r2SCAN meta-GGA run on Ga3Y2Zn2 (Cmcm, orthorhombic) finished: electrons per atom (filled shells, Ga 4p) = 2.8, band centre from the Fermi level (filled shells, Ga 4p) = -2.62 eV
r2SCAN meta-GGA run on As2RhSi3 (P1, triclinic) finished: elastic constant (C45) = -11.0 GPa, elastic constant (C46) = -16.7 GPa, elastic constant (C56) = 1.8 GPa
r2SCAN meta-GGA run on Al2Fe2IrMn2Pt (P-4m2, tetragonal) finished: absorption of a small sphere in water (400 to 700 nm) = 13 μm²/μm³, absorption of a small sphere in water (700 to 1350 nm) = 4.4 μm²/μm³
r2SCAN+rVV10 run on C14H10CdN6O6 (C2/c, monoclinic) finished: field gradient Vzz (Cd) = -3.37 ×10²¹ V/m², field gradient's asymmetry (Cd) = 0.51
r2SCAN+rVV10 run on CdCl4Sr (I4_1/a, tetragonal) finished: energy of formation = -2.16 eV per atom
r2SCAN meta-GGA run on Mn2Pt9Sb (P4/mmm, tetragonal) finished: field gradient Vzz (Mn) = -0.12 ×10²¹ V/m², field gradient's asymmetry (Mn) = 0.00, quadrupole coupling size (Mn) = 0.945 MHz, highest NQR line (Mn) = 0.283 MHz, field gradient Vzz (Sb) = 5.12 ×10²¹ V/m², field gradient's asymmetry (Sb) = 0.00
r2SCAN meta-GGA run on Au4BiPd3 (Immm, orthorhombic) finished: electrons per atom (filled shells, Pd 4d) = 9.4, band centre from the Fermi level (filled shells, Pd 4d) = -2.34 eV, electrons per atom (filled shells, Au 5d) = 9.7, band centre from the Fermi level (filled shells, Au 5d) = -4.31 eV, electrons per atom (filled shells, Bi 6s) = 1.8, band centre from the Fermi level (filled shells, Bi 6s) = -11.09 eV
r2SCAN+rVV10 run on CdRb2S4Ti (Pmmn, orthorhombic) finished: distance to the next valence band = 0.14 eV